We ran LDA (VWN) on the tungsten molybdenum telluride WMoTe4 [P-6m2] and found that its electron effective mass is 0.47 electron masses.
We ran GLLB-SC on In3Al2GaP3As3 [Cm] and found that its electron effective mass is 0.11 electron masses.
When La3Ge2N3O4 [I-4m2] is calculated with PBEsol (remark: doubtful: the result may have an error that comes from the set-up or the analysis), the electron effective mass is 0.48 electron masses.
We ran PBE on the barium strontium oxide BaSrO2 [R-3m] (-4.5% equibiaxial strain in (0001), other strain components zero) and found that its electron effective mass is 0.48 electron masses.
We ran WC on Li2NbAsO6 [R3] and found that its electron effective mass is 1.06 electron masses.
We ran r2SCAN on the barium magnesium phosphide BaMg2P2 [P-3m1] (+2.25% equibiaxial strain in (0001)) and found that its electron effective mass is 0.40 electron masses.
When Na3Co3GeO8 [P2/m] is calculated with PBEsol+U, the electron effective mass is 1.04 electron masses.
We ran PBEsol on the hafnium zirconium oxide Hf2ZrO6 [I4/mmm] (at 12 GPa) and found that its electron effective mass is 0.83 electron masses.
When InGaAl2O6 [R3] (-3% biaxial strain in the (10-10) plane, other dimensions held) is calculated with PBE+D3(BJ), the electron effective mass is 0.31 electron masses.
We ran PBE on the gold scandium oxide AuScO3 [C2/c] (remark: doubtful) and found that its electron effective mass is 1.22 electron masses.
We ran r2SCAN on the indium gallium aluminum antimonide InGaAl2Sb4 [P-4m2] and found that its electron effective mass is 0.13 electron masses.
We ran MS2 on CuBiBr4 [R-3m] (remark: doubtful) and found that its electron effective mass is 0.99 electron masses.
We ran PBE+D3(BJ) on the lithium bismuth chloride LiBiCl4 [C2/m] and found that its electron effective mass is 0.78 electron masses.
We ran PBEsol+D3 on the magnesium cadmium zinc oxide MgCdZn2O4 [Amm2] (-2.4% equibiaxial strain in (001)) and found that its electron effective mass is 0.18 electron masses.
We ran r2SCAN on the gallium scandium oxide Ga3ScO6 [R-3] (R-3 site ordering, fraction of unlike pairs = 50%) and found that its electron effective mass is 0.32 electron masses.
We ran SCAN on HfZrTi2O8 [Pm] (remark: doubtful) and found that its electron effective mass is 2.60 electron masses.